We ran r2SCAN on Tm5Pt4 (Pnma) and found that its ρ is 13.74 g/cm³, its energy relative to competing phases is 0 meV atom⁻¹ and its DOS(EF) is 0.60 per eV per atom. We ran r2SCAN on tetragonal Mn5In2Si (#139) and found that its ρ is 6.96 g/cm³, its energy relative to competing phases is 79 meV atom⁻¹, its atomisation energy per atom is 3.28 eV per atom and its DOS(EF) is 0.39 per eV per atom. When tetragonal Be2SeS (#115) is calculated with r²SCAN+rVV10, the ρ is 3.42 g/cm³, the energy relative to competing phases is 15 meV atom⁻¹ and the atomisation energy per atom is 4.46 eV per atom. We ran r2SCAN on monoclinic Cu2ZnSiTe2S2 (#5) and found that its ρ is 5.09 g/cm³, its energy relative to competing phases is 77 meV atom⁻¹ and its atomisation energy per atom is 3.43 eV per atom. We ran r2SCAN on cubic Nb6ReAu (#200) and found that its ρ is 11.16 g/cm³, its energy relative to competing phases is 7 meV atom⁻¹, its atomisation energy per atom is 6.37 eV per atom and its DOS(EF) is 0.80 per eV per atom. We ran r2SCAN on Sc2IrO6 (P42/mnm) and found that its ρ is 5.98 g/cm³, its energy relative to competing phases is 47 meV atom⁻¹ and its atomisation energy per atom is 6.00 eV per atom. As measured, MnP4 (monoclinic 8-layer (8L), C2/c) has a density of 4.082 g/cm³ (298 K, X-ray density). When gamma-MnP4 is calculated with r2SCAN, the ρ is 4.10 g/cm³, the energy relative to competing phases is -68 meV atom⁻¹ and the atomisation energy per atom is 3.70 eV per atom. When Ag2CdSnTe3S (Cm) is calculated with r²SCAN+rVV10, the ρ is 5.83 g/cm³, the energy relative to competing phases is 53 meV atom⁻¹ and the atomisation energy per atom is 2.98 eV per atom. Experimentally, Ti2AlC0.5N0.5 (alloy, 211 MAX phase, P63/mmc) has a density of 4.2 g/cm³. When trigonal Ti4Al2CN (#164) is calculated with r2SCAN, the ρ is 4.19 g/cm³, the energy relative to competing phases is 4 meV atom⁻¹, the atomisation energy per atom is 5.83 eV per atom and the DOS(EF) is 0.51 per eV per atom. We ran r²SCAN+rVV10 on monoclinic Hg7Cd24PdTe32 (#3) and found that its ρ is 6.26 g/cm³, its energy relative to competing phases is 30 meV atom⁻¹, its atomisation energy per atom is 2.31 eV per atom and its DOS(EF) is 0.00 per eV per atom. When Ti3Fe2Si3 (P63/mcm) is calculated with r2SCAN, the ρ is 5.24 g/cm³, the energy relative to competing phases is 73 meV atom⁻¹, the atomisation energy per atom is 5.28 eV per atom and the DOS(EF) is 0.69 per eV per atom. Experiment gives Cr (Im-3m) a density of 7140 kg/m³ (bcc) and a cohesive energy of 396.6 kJ/mol (298 K). When bcc Cr is calculated with r2SCAN, the ρ is 6.65 g/cm³, the atomisation energy per atom is 3.49 eV per atom and the DOS(EF) is 0.103 per eV per atom. We ran r2SCAN on hexagonal Hf3ZrN2 (#194) and found that its ρ is 11.74 g/cm³, its energy relative to competing phases is 66 meV atom⁻¹, its atomisation energy per atom is 7.07 eV per atom and its DOS(EF) is 0.28 per eV per atom. We ran r2SCAN on Hf6Ir7Al16 (Fm-3m) and found that its ρ is 10.33 g/cm³, its energy relative to competing phases is 0 meV atom⁻¹, its atomisation energy per atom is 5.92 eV per atom and its DOS(EF) is 0.52 per eV per atom. When Bi4Si3O12 (I-43d) is measured, the density is 6.6 g/cm³ (eulytite, 298 K). When eulytite (Bi4Si3O12) is calculated with r2SCAN, the ρ is 6.74 g/cm³, the energy relative to competing phases is -24 meV atom⁻¹ and the atomisation energy per atom is 5.16 eV per atom. When Mg3TiV16O36 (P1) is calculated with r²SCAN+U, the ρ is 3.92 g/cm³ and the energy relative to competing phases is 89 meV atom⁻¹. When BeSiN2 (Pna21) is measured, the density is 3.24 g/cm³ (298 K, X-ray). When wurtzite-derived BeSiN2 is calculated with r2SCAN, the ρ is 3.24 g/cm³, the energy relative to competing phases is -145 meV atom⁻¹ and the atomisation energy per atom is 5.90 eV per atom. When TiNb4C4 (I4/m) is calculated with r2SCAN, the ρ is 7.03 g/cm³, the energy relative to competing phases is 16 meV atom⁻¹, the atomisation energy per atom is 7.50 eV per atom and the DOS(EF) is 0.42 per eV per atom. When Y2W3O12 (Pbcn) is measured, the density is 4.4 g/cm³. When monoclinic Y2W3O12 (#15) is calculated with r2SCAN, the ρ is 6.68 g/cm³, the energy relative to competing phases is -19 meV atom⁻¹ and the atomisation energy per atom is 6.76 eV per atom. When orthorhombic V3SiC (#63) is calculated with r2SCAN, the ρ is 5.59 g/cm³, the energy relative to competing phases is 26 meV atom⁻¹, the atomisation energy per atom is 5.89 eV per atom and the DOS(EF) is 0.58 per eV per atom. When InS (Pnnm) is measured, the density is 5.2 g/cm³ (orthorhombic, 298 K). We ran r²SCAN+rVV10 on orthorhombic InS (Pnnm) and found that its ρ is 5.15 g/cm³ and its atomisation energy per atom is 3.57 eV per atom. We ran r2SCAN on cubic GaAl3 (#221) and found that its ρ is 3.89 g/cm³, its energy relative to competing phases is 58 meV atom⁻¹, its atomisation energy per atom is 3.35 eV per atom and its DOS(EF) is 0.42 per eV per atom. We ran r2SCAN on tetragonal DyPaO4 (#141) and found that its ρ is 9.86 g/cm³ and its energy relative to competing phases is -164 meV atom⁻¹. We ran r²SCAN+U on tetragonal SrCo2(AsO4)2 (#110) and found that its ρ is 5.11 g/cm³ and its energy relative to competing phases is -14 meV atom⁻¹. When NbRu15B24 (P3m1) is calculated with r2SCAN, the ρ is 8.21 g/cm³, the energy relative to competing phases is 41 meV atom⁻¹, the atomisation energy per atom is 6.58 eV per atom and the DOS(EF) is 0.24 per eV per atom. When trigonal BiGaTeO6 (#163) is calculated with r2SCAN, the ρ is 7.21 g/cm³ and the atomisation energy per atom is 4.20 eV per atom. We ran r²SCAN+rVV10 on monoclinic LiSbSe2 (#15) and found that its ρ is 5.05 g/cm³, its energy relative to competing phases is -3 meV atom⁻¹ and its atomisation energy per atom is 3.17 eV per atom. When cubic CaHf3N4 (#221) is calculated with r2SCAN, the ρ is 10.93 g/cm³, the atomisation energy per atom is 6.82 eV per atom and the DOS(EF) is 0.182 per eV per atom. When B19 MoIr is calculated with r2SCAN, the ρ is 16.24 g/cm³, the energy relative to competing phases is -69 meV atom⁻¹, the atomisation energy per atom is 6.72 eV per atom and the DOS(EF) is 0.65 per eV per atom. We ran r2SCAN on orthorhombic Sc2Pt3Si5 (#72) and found that its ρ is 8.36 g/cm³, its energy relative to competing phases is 36 meV atom⁻¹, its atomisation energy per atom is 5.72 eV per atom and its DOS(EF) is 0.26 per eV per atom. We ran r2SCAN on hexagonal LaPt5 (#191) and found that its ρ is 16.51 g/cm³, its energy relative to competing phases is -109 meV atom⁻¹, its atomisation energy per atom is 6.22 eV per atom and its DOS(EF) is 0.66 per eV per atom. We ran r2SCAN on monoclinic AgAu5 (#12) and found that its ρ is 17.29 g/cm³, its energy relative to competing phases is 0 meV atom⁻¹, its atomisation energy per atom is 3.34 eV per atom and its DOS(EF) is 0.26 per eV per atom.